Ir (Fm-3m), (111) cleavage with La replacing Ir atoms at the fracture plane, 3.91 La per nm² or 1 per 4 primitive cells of the plane, neutral cell, cut between atomic planes 2.22 Å apart / r2SCAN+rVV10 on r2SCAN geometries (remark: not checked against measurements; r2SCAN probably overstates the clean faces' magnetism) / relaxed work of separation (both faces together) 3.20 J/m²